First-principles data

formula; space group; system; method; result
Cs2AgCl7; I4/mmm, No. 139; -; r2SCAN+rVV10 shifted to the HSE06 gap; direct absorption at 589 nm 36 per μm
CuIn0.5B0.5Se2; I-42d; random alloy; HSE06 hybrid DFT; theoretical gap bowing 1.99 eV